Q: What does rev-vdW-DF2//r2SCAN+rVV10 give for the reaction Mo(CO)6 → Mo(CO)5* + CO on TiN(111) surface with 1 ML of F at the lattice positions of the next N layer (0.93 nm² cell) (remark: r2SCAN+rVV10 missed its lab check on barriers; the saddle may be that of another motion)?
A: The reaction barrier from the adsorbed state is 1.61 eV and the energy of the transition state with respect to the separated reactants is 1.30 eV.